Mo(cyclo[CCHCHCHCHCH])(C6H6) adsorbed on Si-terminated Mo5Si3(110) was studied in r²SCAN+rVV10//rev-vdW-DF2 (remark: the same calculation in rev-vdW-DF2 missed its lab check), where its ΔE_f (vs. Mo(s), CH4(g), H2(g)) equals 13.32 eV.
iPr-amd adsorbed on Al/Co-terminated CoAl(110) (iPr-amd: N,N'-diisopropylacetamidinate) was studied in optB88-vdW//rev-vdW-DF2 (remark: the same calculation in rev-vdW-DF2 missed its lab check), where its formation energy relative to CH4(g), NH3(g) and H2(g) equals 5.01 eV.